Calculated properties

r2SCAN on r2SCAN+rVV10 geometries predicts that a Pca2_1 Hf0.5Zr0.5O2 (101) slab in vacuum (12 cation layers) (polar axis c, Hf and Zr in alternate planes, with 1 × (OH⁻ added on the positive face and H⁺ added on the negative face) per 37 Å² cell) (remark: not checked against measurements; the bare film is only metastable) has an energy change from the bare film (per pair of charges put on the faces, taking up H2O, negative if favorable) of -3.662 eV. one-shot HSE06 on r2SCAN+rVV10 orbitals and geometries predicts that a Pca2_1 HfO2 (101) slab in vacuum (8 cation layers) (polar axis c, at +1.5% biaxial strain, with 1 × (OH⁻ added on the positive face and H⁺ added on the negative face) per 37 Å² cell) (remark: not checked against measurements; the bare film is only metastable) has an energy change from the bare film (per pair of charges put on the faces, taking up H2O, negative if favorable) of -2.736 eV. r2SCAN+rVV10 predicts that a free-standing (001) film of 6 cation layers cut from antipolar orthorhombic (Pbca) ZrO2 (indexed on a 10.1 × 5.3 × 5.1 Å cell, with 2 × (O replaced by NH) on each face per 53 Å² cell) (remark: not checked against measurements; the bare film is only metastable) has an energy change from the bare film (per O replaced by NH, taking up NH3 and giving off H2O, negative if favorable) of 1.142 eV.